First-principles data

## HfBr$_4$ on H-precovered Ru(0001) at one monolayer, H in fcc hollows, coverage 0.99 per nm², intact
rev-vdW-DF2 results
remark: not checked against measurements
adsorption energy (negative if bound): -0.47 eV

## GaEt3 adsorbed on Si0.5Ge0.5(100)-(2×1), with one Cl on each dimer atom, coverage 0.82 per nm², intact
r2SCAN+rVV10 results
remark: not checked against measurements; one random arrangement of the alloy; at best metastable, as a reacted form is lower in r2SCAN+rVV10
adsorption energy (negative if bound): -0.57 eV

## SiH2Cl2 adsorbed on bare amorphous InGaZnO4, coverage 0.86 per nm², intact
RPBE-D3//r2SCAN+rVV10 results
remark: not checked against measurements; one small patch, and a learned potential made the glass; at best metastable, as a reacted form is lower in r2SCAN+rVV10
adsorption energy (negative if bound): -0.75 eV

## Si(nPr)(OMe)3 adsorbed on bare Cu2O(111), coverage 0.81 per nm², intact
r2SCAN+rVV10 results
remark: not checked against measurements
adsorption energy (negative if bound): -1.99 eV

## thiophene adsorbed on amorphous SiO2 with 4.1 OH per nm², coverage 0.69 per nm², intact
r2SCAN+rVV10 results
remark: this method missed its lab check; one small patch, and a learned potential made the glass; the surface is metastable, as it has a lower form
adsorption energy (negative if bound): -0.64 eV

## adsorbed Cl atom on Ge(100)-2×1 with each dimer capped by one SH and one H and all SH groups along one side of the row, coverage 0.78 per nm²
rev-vdW-DF2//r2SCAN+rVV10 results
remark: not checked against measurements; a self-trapped state could be lower; the gap nearly closes, so it's sensitive to the cell and method
adsorption energy (negative if bound): -2.14 eV
E$_{ads}$ (vs. ½ Cl$_2$): -0.72 eV

## ClF$_3$ bound to hydroxylated monoclinic ZrO$_2$($\bar{1}$11), areal density of bridging OH 4.5/nm², coverage 0.75 per nm², intact
ωB97M-V//r2SCAN+rVV10 results
remark: not checked against measurements; at best metastable, as a reacted form is lower in r2SCAN+rVV10
adsorption energy (negative if bound): -1.25 eV

## RuO$_4$ on hydroxylated monoclinic HfO$_2$($\bar{1}$11) with 2.3 terminal and 2.3 bridging OH per nm², coverage 0.76 per nm², intact
RPBE-D3//r2SCAN+rVV10 results
remark: not checked against measurements
adsorption energy (negative if bound): -0.57 eV

## C2H6 adsorbed on bare β-Ga2O3(010), coverage 0.73 per nm², intact
rev-vdW-DF2//r2SCAN+rVV10 results
remark: the surface is metastable, as it has a lower form
adsorption energy (negative if bound): -0.42 eV

## O$_3$ on Ir(111) in the presence of preadsorbed acac (3.1 ligands/nm²), 1.61 nm² cell, acac: acetylacetonate
RPBE//rev-vdW-DF2 results
remark: the same calculation in rev-vdW-DF2 missed its lab check on clean surfaces; the layer rearranges into a higher form than its reference, and a lower one may exist; an adsorbed state may be short-lived; it may split as it lands; the layer has a lower arrangement that the search missed; the search may have missed a lower arrangement of the layer
adsorption energy E$_{ads}$ (negative = bound): -1.49 eV

## PF$_5$ adsorbed on the hydroxylated (0001) surface of α-Al$_2$O$_3$, with 15.3 bridging OH groups per nm², coverage 0.73 per nm², intact
rev-vdW-DF2//r2SCAN+rVV10 results
remark: not checked against measurements; at best metastable, as a reacted form is lower in r2SCAN+rVV10; a bond of the surface opens
adsorption energy (negative if bound): -1.08 eV

## H$_2$S adsorption on hydroxylated hexagonal La$_2$O$_3$(0001), OH coverage 10.0 nm⁻², coverage 0.83 per nm², intact
rev-vdW-DF2//r2SCAN+rVV10 results
remark: not checked against measurements; one of several forms of this termination; the surface is metastable, as it has a lower form; at best metastable, as a reacted form is lower in r2SCAN+rVV10
adsorption energy (negative if bound): -0.46 eV